Calculated properties

β-SiC, phosphorus-for-silicon substitution complexed with a silicon vacancy, 3C polytype, charge 0, spin 3/2, about Cs symmetry, nucleus: C with 1 P at 1.75 Å and 2 Si at 1.86 Å, 3.4 Å from the atom with the most spin by r2SCAN on HSE06 geometries -> net spin within the atom's Voronoi cell 0.387 electrons